Simulation summary

Compound & Space group & Method & Result \\
\hline
γ-aluminum oxide hydroxide & #36 & r²SCAN+rVV10 and r²SCAN & elastic stiffness C44 115 GPa; elastic stiffness C55 140 GPa; elastic stiffness C66 19.8 GPa \\
ordered Ta$_{1.8}$Nb$_{0.2}$O$_{5}$ & #82 & DFT-r2SCAN & elastic stiffness C11 303 GPa; elastic stiffness C12 95.6 GPa; elastic stiffness C13 124 GPa; elastic stiffness C33 377 GPa; elastic stiffness C44 52.4 GPa; elastic stiffness C66 107 GPa \\
BiGaTe & #6 & r²SCAN+rVV10 and r²SCAN & elastic stiffness C11 50.6 GPa; elastic stiffness C12 17.2 GPa; elastic stiffness C13 8.0 GPa; elastic stiffness C22 67.8 GPa; elastic stiffness C23 10.0 GPa; elastic stiffness C33 27.7 GPa \\
ZrV$_{2}$O$_{6}$ & #8 & r²SCAN+U and HSE06 & elastic stiffness C46 6.6 GPa \\
Ag2TeS3 & Cc & DFT-r2SCAN & elastic stiffness C11 55.8 GPa; elastic stiffness C12 29.3 GPa; elastic stiffness C13 16.8 GPa; elastic stiffness C22 62.3 GPa; elastic stiffness C23 23.3 GPa; elastic stiffness C33 38.9 GPa \\
ordered Cd$_{0.8}$Zn$_{0.2}$O & #79 & DFT-r2SCAN & elastic stiffness C11 228 GPa; elastic stiffness C12 122 GPa; elastic stiffness C13 114 GPa; elastic stiffness C33 174 GPa; elastic stiffness C44 55.8 GPa; elastic stiffness C66 59.2 GPa \\
Sr$_{2}$Al$_{2}$O$_{5}$ & #46 & DFT-r2SCAN & elastic stiffness C44 57.7 GPa; elastic stiffness C55 89.0 GPa; elastic stiffness C66 66.4 GPa \\
La$_{6}$ZnGe$_{2}$S$_{14}$ & #143 & DFT-r2SCAN & elastic stiffness C15 2.1 GPa \\
ZnFeO(PO$_{4}$) & #9 & r²SCAN+U and HSE06 & elastic stiffness C44 58.5 GPa; elastic stiffness C55 61.2 GPa; elastic stiffness C66 43.8 GPa; elastic stiffness C15 22.8 GPa; elastic stiffness C25 -19.3 GPa; elastic stiffness C35 -12.4 GPa \\
beta-digallium triselenide & - & DFT-r2SCAN & elastic stiffness C11 68.5 GPa; elastic stiffness C12 19.8 GPa; elastic stiffness C13 15.2 GPa; elastic stiffness C22 59.0 GPa; elastic stiffness C23 13.0 GPa; elastic stiffness C33 91.5 GPa \\
Eu$_{4}$OCl$_{6}$ & #186 & r²SCAN+rVV10 and HSE06 & elastic stiffness C11 71.6 GPa; elastic stiffness C12 36.8 GPa; elastic stiffness C13 29.8 GPa; elastic stiffness C33 60.5 GPa; elastic stiffness C44 14.9 GPa \\
CaSn$_{3}$S$_{4}$ & #6 & r²SCAN+rVV10 and r²SCAN & elastic stiffness C11 64.8 GPa; elastic stiffness C12 41.1 GPa; elastic stiffness C13 19.7 GPa; elastic stiffness C22 91.0 GPa; elastic stiffness C23 16.8 GPa; elastic stiffness C33 92.1 GPa \\